DFT results

trigonal Cu₂Ni₂Co (P-3m1) by DFT (PBEsol) (remark: without LO-TO splitting) => highest-frequency Γ mode without LO–TO splitting 292 cm^-1
tetragonal VWO₄ (P-42₁m) by MACE-MPA-0 (machine-learned potential) (remark: doubtful: it relaxed to a cell whose proportions differ from the given one's by over 8%; without LO-TO splitting) => highest-frequency Γ mode without LO–TO splitting 710 cm^-1
tetragonal TiZrMg₂ (P4mm) by EAM (force field) (remark: doubtful: it relaxed to a cell whose proportions differ from the given one's by over 8%; without LO-TO splitting) => highest-frequency Γ mode without LO–TO splitting 291 cm^-1
trigonal Y₂SSeH₂ (P-3m1) by PET-OMAD-S (machine-learned potential) (remark: without LO-TO splitting) => highest-frequency Γ mode without LO–TO splitting 1162 cm^-1
rhombohedral Zn₂HgS₃ (R3m) by Stillinger-Weber (force field) (remark: without LO-TO splitting) => highest-frequency Γ mode without LO–TO splitting 456 cm^-1
cubic BiAgSr₂ (Fm-3m) by PBEsol+D3(BJ) (remark: without LO-TO splitting) => highest-frequency Γ mode without LO–TO splitting 129 cm^-1
hexagonal W₃TaN₄ (P-6m2) by DFT (PBEsol) (remark: without LO-TO splitting) => highest-frequency Γ mode without LO–TO splitting 547 cm^-1
tetragonal WTiN (I4₁md) by PET-MAD-S 1.6 (machine-learned potential) (remark: without LO-TO splitting) => highest-frequency Γ mode without LO–TO splitting 626 cm^-1
tetragonal PdRhLaSi₂ (I-4m2) by DFT (PBEsol) (remark: without LO-TO splitting) => highest-frequency Γ mode without LO–TO splitting 344 cm^-1
tetragonal Zr₃Hf₂C₂N₃ (I4/mmm) by DFT (PBEsol) (remark: without LO-TO splitting) => highest-frequency Γ mode without LO–TO splitting 590 cm^-1
rhombohedral SnGeSeTe (R3m) by DFT (PBEsol) (remark: without LO-TO splitting) => highest-frequency Γ mode without LO–TO splitting 165 cm^-1
trigonal Co₂Fe₇ (P-3m1) by MEAM (force field) (remark: without LO-TO splitting) => highest-frequency Γ mode without LO–TO splitting 292 cm^-1
BiRhBr6 (C2) by PET-OMat-S+D3(BJ) (machine-learned potential) (remark: without LO-TO splitting) => highest-frequency Γ mode without LO–TO splitting 241 cm^-1
rhombohedral CoAuS₂ (R-3m) by DFT (PBEsol) (remark: without LO-TO splitting) => highest-frequency Γ mode without LO–TO splitting 439 cm^-1
rhombohedral Al₂Cu₅ (R-3m) by DFT (PBEsol) (remark: without LO-TO splitting) => highest-frequency Γ mode without LO–TO splitting 318 cm^-1
orthorhombic In₄ZnCa (Cmcm) by DFT (PBEsol) (remark: without LO-TO splitting) => highest-frequency Γ mode without LO–TO splitting 167 cm^-1
orthorhombic Ni₃Cs₂Te₄ (Fmmm) by DFT (PBEsol) (remark: without LO-TO splitting) => highest-frequency Γ mode without LO–TO splitting 267 cm^-1
Ti3PdAl2 (Cmmm) by EAM (force field) (remark: doubtful: it relaxed to a cell whose proportions differ from the given one's by over 8%; without LO-TO splitting) => highest-frequency Γ mode without LO–TO splitting 286 cm^-1
monoclinic InPd₇Sb₂As₂ (C2/m) by PET-OMAD-S (machine-learned potential) (remark: without LO-TO splitting) => highest-frequency Γ mode without LO–TO splitting 277 cm^-1
orthorhombic Co₃Zr₂Si₄ (Cmce) by PET-OMat-S (machine-learned potential) (remark: without LO-TO splitting) => highest-frequency Γ mode without LO–TO splitting 417 cm^-1
orthorhombic SnAu₃La₃Mg₂ (Amm2) by MACE-MPA-0 (machine-learned potential) (remark: without LO-TO splitting) => highest-frequency Γ mode without LO–TO splitting 224 cm^-1
tetragonal Ga₂ZnPdLa (I-4m2) by SevenNet-0 (machine-learned potential) (remark: without LO-TO splitting) => highest-frequency Γ mode without LO–TO splitting 182 cm^-1
Sc6BiO12 (R-3) by DFT (PBEsol) (remark: without LO-TO splitting) => highest-frequency Γ mode without LO–TO splitting 642 cm^-1
rhombohedral Co₅Ru₂ (R-3m) by PET-OMat-S (machine-learned potential) (remark: without LO-TO splitting) => highest-frequency Γ mode without LO–TO splitting 254 cm^-1
monoclinic Sb₂OSSe (C2/m) by rVV10 (remark: without LO-TO splitting) => highest-frequency Γ mode without LO–TO splitting 557 cm^-1
rhombohedral NiPd₅ (R32) by DFT (PBEsol) (remark: without LO-TO splitting) => highest-frequency Γ mode without LO–TO splitting 238 cm^-1
monoclinic Mg₆S₅Se (C2/m) by DFT (PBEsol) (remark: without LO-TO splitting) => highest-frequency Γ mode without LO–TO splitting 357 cm^-1
tetragonal InNiY₂ (P4/mmm) by DFT (PBEsol) (remark: without LO-TO splitting) => highest-frequency Γ mode without LO–TO splitting 166 cm^-1
Sc2RuBi (P4/mmm) by DFT (PBEsol) (remark: without LO-TO splitting) => highest-frequency Γ mode without LO–TO splitting 291 cm^-1
rhombohedral W₄Ti₃ (R-3m) by PET-OMAD-S (machine-learned potential) (remark: without LO-TO splitting) => highest-frequency Γ mode without LO–TO splitting 277 cm^-1
TaCo6Ge6 (P6/mmm) by PET-OMat-S (machine-learned potential) (remark: without LO-TO splitting) => highest-frequency Γ mode without LO–TO splitting 367 cm^-1
Y6GaSb2 (P-62m) by PET-OMat-S (machine-learned potential) (remark: without LO-TO splitting) => highest-frequency Γ mode without LO–TO splitting 192 cm^-1